Calculated properties

amorphous SiO2 surface carrying 4.1 × 10¹⁴ OH/cm², band of the antisymmetric Si-O stretch of O bonded to two Si (one mode per cell) at the reacting site after the step O-H* + SiMe3Cl → O-SiMe3* + HCl, 1.5 nm² cell; rev-vdW-DF2 (remark: not checked against measurements; one small patch, and a learned potential made the glass; the product may have lower forms); infrared intensity (per cell, field normal to the surface) 240 km/mol
MgO(111) hydroxylated to 13.1 bridging OH per nm², reaction OH* + MeSO3H → O3SMe* + H2O (surface group's replacement), 0.91 nm² cell; HSE06-D3(BJ)//r²SCAN+rVV10 (remark: not checked against measurements; a higher saddle may lie on the way; a lower path may exist; the saddle covers only a later part of the step; the saddle may be that of another motion); activation barrier (from the start of the path) 0.88 eV; transition-state energy (relative to the separated reactants) -0.92 eV; reverse barrier (from an intermediate) 0.99 eV
gaseous LaCl3(SMe2)⁺, doublet, cation of: trichloro(dimethyl sulfide)lanthanum; ωB97X-D3(BJ); largest Cl-La-S angle 73 degrees
InGaZnO4 with an amorphous structure, H atom (of a hydroxyl; nearest O at 0.995 and 1.73 Å; its O has Ga at 1.87 Å (which has 5 O), In at 2.09 Å (6 O)) at an O vacancy holding two H (charge +2; as one H on metal and a hydroxyl; the missing O was bonded to 2 In, 1 Ga and 1 Zn; nearest metals In at 2.0 Å, Zn at 2.1 Å, Ga at 2.3 Å, In at 2.8 Å and Zn at 3.2 Å); HSE06 on r²SCAN geometries (remark: such values missed their lab check, which had only other elements; a learned potential made the glass); quadrupole coupling C_Q of ²H 0.204 MHz; field-gradient asymmetry η 0.12
short-circuited Ru(0001)/Pca2_1-Hf0.5Zr0.5O2(111)/Ru(0001) heterostructure, 6 cation planes thick, ordered alloy, hcp Ru strained to fit the film, abrupt single-domain model, polarization counted from cubic fluorite, with 1 O added for each outermost cation at its top interface, polarized away from the top interface; PBEsol on r²SCAN+rVV10 geometries (remark: the same calculation in HSE06 missed its lab check); electron barrier (interface that the polarization points away from) 2.25 eV; electron barrier (interface that the polarization points toward) 1.77 eV; hole barrier (interface that the polarization points away from) 1.71 eV; hole barrier (interface that the polarization points toward) 2.18 eV
the reaction Mo(CH2CHCH2)Cp(CO)2* → MoCp(CO)2* + CH2CHCH2* on Mo(110) precovered with 11.4 H per nm², 1.75 nm² cell; harmonic transition-state theory on RPBE//rev-vdW-DF2 (remark: the path may rise further; only an estimate, as no saddle converged; may be too fast, as any rise to the separated fragments isn't counted); log10 of the reaction probability per collision from the gas (300 °C, if the layer doesn't block it) -6.4
amorphous HfO2 with 6.7 OH per nm², reaction O-H* + Hf(NMe2)4 → O-Hf(NMe2)3* + HNMe2 (Hf(NMe2)4 = tetrakis(dimethylamido)hafnium) at a full inhibitor layer of butylphosphonic acid (bound by BuPO3H2 + OH* → PC4H10O3* + H2O; 3.3 per nm²), less one molecule per cell,, 1.19 nm² cell; optB88-vdW//r²SCAN+rVV10 (remark: not checked against measurements; one patch of a glass that a learned potential made); transition-state energy (relative to the separated reactants) -1.12 eV; activation barrier (from the adsorbed state) 0.16 eV; shift of the transition-state energy by the inhibitor (inhibited less uninhibited surface, each at its best site) 0.90 eV
Zn/Ti co-substituted GaN in the layered hexagonal phase, kept flat, with cation-site fractions of 25% and 25%, respectively, stress-free, one quasi-random Ga24Zn12Ti12N48 cell; r²SCAN+rVV10 (remark: not checked against measurements); energy relative to the wurtzite phase 227.4 meV per formula unit
La-doped rutile TiO2 with 2 La replacing Ti and 1 O vacancy per 8 formula units, lowest arrangement found, (110) film at -2% biaxial strain, space group P1, the ideal rutile cell's axes a ≤ b; PBEsol on r²SCAN+rVV10 geometries (remark: not checked against measurements; the rutile cell is probably only metastable; the rutile cell is partly reconstructed; for one orientation of the dopants); mean Born effective charge of Ti along a 4.77 e; mean Born effective charge of Ti along b 4.83 e; mean Born effective charge of Ti along c 5.54 e; mean Born effective charge of La along a 4.25 e; mean Born effective charge of La along b 4.43 e; mean Born effective charge of La along c 4.50 e
hydroxylated α-Al2O3(0001), with 15.3 bridging OH per nm², reaction O-H* + Hf(MeCp)2Me(OMe) → O-Hf(MeCp)2(OMe)* + CH4 (first ligand exchange), 1.37 nm² cell; r²SCAN+rVV10 (remark: not checked against measurements); adsorption energy before reaction (negative if bound) -0.98 eV; reaction energy (from the separated reactants to the separated products) -1.21 eV; reaction energy (from the separated reactants to the separated products, at the best site found) -1.95 eV; reaction energy (from the separated reactants to the adsorbed products, before desorption) -1.45 eV; desorption energy of the gaseous product 0.24 eV
N atom adsorbed on the surface of a freestanding 1T-HfS2 monolayer; DFT-HSE06 (remark: the same atoms are lower as another defect; such sites, shapes and spins missed their lab check); net spin moment (charge +1) 0.0 μB; distance from the N atom to its nearest neighbour, S (charge +1) 1.75 Å; height of the N atom above the sheet's outer atomic plane (charge +1) 0.47 Å; Bader charge of the N atom (charge +1) -1.05 e; net spin moment (charge 0) 1 μB; distance from the N atom to its nearest neighbour, S (charge 0) 1.64 Å
rutile-type TiO2 with 3 Si substituted for Ti per 8 formula units, one quasi-random cell, stress-free, space group P-1, the ideal rutile cell's axes a ≤ b; DFT-PBEsol (remark: not checked against measurements; functionals give different space groups); lattice constant a 4.490 Å; lattice constant b 4.496 Å; lattice constant c 2.841 Å; volume per formula unit 28.67 Å³; largest deviation of a cell angle from 90° 1.3 degrees
single Mo atom on unsupported pristine single-layer graphene at 2% equibiaxial tensile strain; rev-vdW-DF2 on r²SCAN+rVV10 geometries (remark: the same calculation in r2SCAN+rVV10 missed its lab check); binding energy (at its deepest site, against the free atom, positive if bound) 0.44 eV; energy relative to the free atom (at the transition state for passing through) 5.13 eV
InGaZnO4 (R3m) with Zr on 25% of the Zn sites (3.1×10²¹ cm⁻³), crystal with Ga and Zn in separate layers, periodic array of neutral dopants, at the undoped r2SCAN lattice, no spin-orbit coupling; HSE06 on r²SCAN geometries (remark: not checked against measurements; the valence band edge is ill-defined); shift on doping of the fourth-lowest level into which the valence band edge splits 6.712 eV; spectral weight of the fourth-lowest level into which the valence band edge splits 8.0 %
Cl substituting for Ni at the Σ5 (210)[001] symmetric tilt grain boundary in NiAl with the CsCl structure, substituting for Ni 2.7 Å from the boundary plane, one solute atom per 0.73 nm²; DFT-r2SCAN (remark: not checked against measurements); segregation energy from a substitutional site in bulk NiAl (negative if bound) -0.54 eV
a-In–Ga–Zn–O with cation ratio In:Ga:Zn = 4:1:1, Ga atom (bonded to 4 O; to 5 O without the defect; 3.73 Å from the defect) at an O vacancy (charge 0; the missing O was bonded to 3 In and 1 Zn; nearest metals In at 1.9 Å, In at 2.0 Å, In at 2.4 Å, Zn at 2.7 Å and Ga at 3.6 Å); HSE06 on r²SCAN geometries (remark: such values missed their lab check; a learned potential made the glass; it may ionize in a larger cell); quadrupole coupling C_Q of ⁷¹Ga -22.4 MHz